1. CuTe, sheet, +1.5% biaxial strain in its plane: DFT-PBE work function 4.63 eV
2. HfZrSe2Te2, two-dimensional (2D) nanosheet, uniaxial Δa/a0 = -2%, with a the shortest lattice vector: DFT-PBE work function 4.97 eV
3. Pt2SeTe, sheet: HSEsol (remark: doubtful) work function 4.50 eV
4. Nb3SnS8, sheet: DFT-PBE work function 5.59 eV
5. PdTaNbS6, two-dimensional (2D) nanosheet: DFT-r2SCAN work function 5.57 eV
6. MoSe2, two-dimensional (2D) nanosheet, ε_biax = +3% in plane: DFT-PBE work function 5.29 eV
7. ZrSeTe, two-dimensional (2D) nanosheet, ε_biax = -1.5% in plane: DFT-PBEsol (remark: doubtful) work function 4.90 eV
8. NbSn3S8, two-dimensional (2D) nanosheet, ε_biax = +1% in plane: DFT-r2SCAN work function 6.04 eV
9. HfZrSn2Se8, two-dimensional (2D) nanosheet: DFT-PBE (remark: doubtful) work function 5.79 eV
10. TaSnS4, two-dimensional (2D) nanosheet: DFT-r2SCAN work function 5.54 eV
11. MoReS4, two-dimensional (2D) nanosheet, ε_biax = -3% in plane: r2SCAN+SOC work function 4.49 eV
12. TiWS2Se2, two-dimensional (2D) nanosheet: DFT-r2SCAN (remark: doubtful) work function 5.32 eV
13. CoCl2, two-dimensional (2D) nanosheet: DFT (LDA) work function 6.15 eV
14. VSe2, two-dimensional (2D) nanosheet: optB88-vdW work function 5.21 eV
15. NbS2, two-dimensional (2D) nanosheet: DFT (LDA) work function 6.32 eV
16. WReS3Se, two-dimensional (2D) nanosheet: DFT-PBE (remark: doubtful) work function 4.02 eV
17. NiO, two-dimensional (2D) nanosheet, ε_biax = +2% in plane: DFT-HSE06 (remark: doubtful: this k-mesh is coarse for a metal) work function 5.08 eV
18. NdLaBr4, sheet, +1.5% biaxial strain in its plane: DFT-PBEsol work function 3.85 eV
19. TaS2, two-dimensional (2D) nanosheet: DFT-PBEsol work function 5.09 eV
20. ZrPtSe3Te, two-dimensional (2D) nanosheet, ε_biax = +2% in plane: DFT (LDA) work function 4.84 eV
21. TaSe2, two-dimensional (2D) nanosheet: WC work function 5.43 eV
22. NbW2S6, two-dimensional (2D) nanosheet, uniaxial Δa/a0 = -2.4%, with a the shortest lattice vector: DFT (LDA) work function 5.99 eV
23. NbSeTe, two-dimensional (2D) nanosheet: DFT-PBEsol work function 5.28 eV
24. TaWS4, sheet, +3% biaxial strain in its plane: DFT-r2SCAN work function 6.05 eV